Calculated properties

compound	symmetry	case	theory	calculated minimum vertical band gap [eV]	observed
wurtzite ZnO	P6$_3$mc, #186	-1.5% biaxial strain in the (0001) plane, other dimensions held	RPBE	1.102	unstrained ZnO (P63mc): band gap = 3.37 eV (300 K)
Al1 B2 N2 P1	P3m1, #156	-1.5% biaxial strain in the (0001) plane	PBE0	3.155	-